When cubic Mn3InC (Pm-3m) is calculated with DFT-PBEsol, the electronic density of states near the Fermi level (within about 0.2 eV) is 0.875 states/eV per atom, the spin polarization around the Fermi energy is -35.79 %, the Voigt–Reuss–Hill shear modulus is 120.5 GPa, the Young's modulus (Voigt–Reuss–Hill average) is 303.8 GPa, the C11 is 404.5 GPa and the C12 is 115.5 GPa.